First-principles data

* gaseous WCl5(OMe): PBE0-D3(BJ) dipole moment 3.74 D, HOMO level -8.74 eV, theoretical frontier orbital energy gap 3.97 eV, E_ZPVE 128.9 kJ/mol, absolute entropy at 298 K (standard state) 468 J/(mol K), harmonic wavenumber of the strongest infrared band 369 cm⁻¹
* gas-phase dissociative ionization e⁻ + Ni(acac)2 → Ni(acac)⁺ + acac + 2 e⁻, acac: acetylacetonato: PBE0-D3(BJ)//ωB97X-D3(BJ) (remark: not checked against measurements; a ground state's spin is unsure) thermochemical onset at 0 K 10.87 eV
* an isolated pair of neutral Ge and Sn atoms, lowest electronic state found, relative to the separate atoms: scalar-relativistic PBE0 (remark: not checked against measurements) interatomic potential energy U(r) at r = 0.7 Å 764.2 eV, interatomic potential energy U(r) at r = 0.8 Å 469.1 eV, interatomic potential energy U(r) at r = 0.9 Å 286.1 eV, interatomic potential energy U(r) at r = 1 Å 174.7 eV, interatomic potential energy U(r) at r = 1.1 Å 108.2 eV, interatomic potential energy U(r) at r = 1.2 Å 68.18 eV
* diamond (C), substitutional Cd, charge state -2, free-carrier scattering neglected, defect concentration 1 × 10²⁰ cm⁻³: r2SCAN + T-matrix and Boltzmann transport (remark: this method missed its lab check on dopants that give free carriers) average defect scattering rate of 4 THz phonons from mass contrast alone 5.3 ns⁻¹, average defect scattering rate of 6 THz phonons from mass contrast alone 84 ns⁻¹, average defect scattering rate of 8 THz phonons from mass contrast alone 930 ns⁻¹, average defect scattering rate of 12 THz phonons from mass contrast alone 110 ns⁻¹, average defect scattering rate of 16 THz phonons from mass contrast alone 61 ns⁻¹, average defect scattering rate of 24 THz phonons from mass contrast alone 76 ns⁻¹